r2SCAN run on Co19Ir5 [P-3m1], (0001) surface finished: Ead of H using r²SCAN = -0.59 eV, Ead of S using r²SCAN = -1.89 eV, r2SCAN adsorption energy of H relative to that of S = 1.31 eV
r2SCAN run on NiPtGe3 (nickel platinum germanide) [P-3m1, no. 164], (0001) surface plane finished: Ead of H using r²SCAN = -0.23 eV
r2SCAN run on GeHfSi (010) surface [Cmcm, no. 63], slab: large finished: Ead of H using r²SCAN = -0.17 eV
r2SCAN run on Ir-Pt compound Ir5Pt2 [R-3m, no. 166], (0001) surface plane finished: Ead of H using r²SCAN = -0.41 eV
r2SCAN run on Cu-Au-Al compound CuAu3Al2 [P4mm, no. 99], (110) surface plane finished: Ead of H using r²SCAN = 0.14 eV, adsorption energy of CO calculated with the r²SCAN functional = -0.60 eV, difference in adsorption energy (H minus CO) at the r2SCAN level = 0.73 eV
r2SCAN run on LaSi (lanthanum silicide) [I41/amd, no. 141], (001) surface plane, slab: large finished: Ead of H using r²SCAN = -0.52 eV, Ead of N using r²SCAN = -1.34 eV, r2SCAN adsorption energy of H relative to that of N = 0.82 eV
r2SCAN run on LuScSb2 (lutetium scandium antimonide) [P4/mmm, no. 123], slab: large finished: Ead of H using r²SCAN = 0.88 eV, adsorption energy of CO calculated with the r²SCAN functional = -0.78 eV, difference in adsorption energy (H minus CO) at the r2SCAN level = 1.65 eV
r2SCAN run on Co4Ga3Ge (cobalt gallium germanide) [Im-3m, no. 229], (110) surface plane, slab: large finished: Ead of H using r²SCAN = -0.39 eV, adsorption energy of CH3 calculated with the r²SCAN functional = 0.80 eV, difference in adsorption energy (H minus CH3) at the r2SCAN level = -1.19 eV
r2SCAN run on NiCuZn2 [Fm-3m], (110) surface, slab: large finished: Ead of H using r²SCAN = -0.39 eV, adsorption energy of CH3 calculated with the r²SCAN functional = 0.86 eV, difference in adsorption energy (H minus CH3) at the r2SCAN level = -1.25 eV
r2SCAN run on Zr-Cu-Cd compound Zr5CuCd4 [P4/n, no. 85], (001) surface plane, slab: large finished: Ead of H using r²SCAN = -0.28 eV, adsorption energy of OH calculated with the r²SCAN functional = -0.39 eV, difference in adsorption energy (H minus OH) at the r2SCAN level = 0.11 eV
r2SCAN run on TaW3B4 (tantalum tungsten boride) [Pm, no. 6], (210) surface plane finished: Ead of H using r²SCAN = -0.32 eV, adsorption energy of NH2 calculated with the r²SCAN functional = -0.92 eV, difference in adsorption energy (H minus NH2) at the r2SCAN level = 0.60 eV
r2SCAN run on Ni3Pt6InSn2Sb6 [Cmcm], (010) surface finished: Ead of H using r²SCAN = -0.40 eV
r2SCAN run on Pd3Se6Te2 (10-11) surface [R-3, no. 148], slab: large finished: Ead of H using r²SCAN = -0.09 eV, adsorption energy of OOH calculated with the r²SCAN functional = 4.19 eV, difference in adsorption energy (H minus OOH) at the r2SCAN level = -4.28 eV
r2SCAN run on α-BW (112) surface [I41/amd, no. 141] finished: Ead of H using r²SCAN = -0.21 eV, adsorption energy of NH2 calculated with the r²SCAN functional = -0.65 eV, difference in adsorption energy (H minus NH2) at the r2SCAN level = 0.44 eV
r2SCAN run on hexagonal GePd2 (11-21) surface [P-62m, no. 189], slab: large finished: Ead of H using r²SCAN = -0.52 eV, Ead of S using r²SCAN = -1.08 eV, r2SCAN adsorption energy of H relative to that of S = 0.55 eV
r2SCAN run on Ni-Pt-Ag compound Ni2Pt3Ag2 [I4/mmm, no. 139], (001) surface plane, slab: large finished: Ead of H using r²SCAN = 0.15 eV, adsorption energy of CO calculated with the r²SCAN functional = -0.46 eV, difference in adsorption energy (H minus CO) at the r2SCAN level = 0.61 eV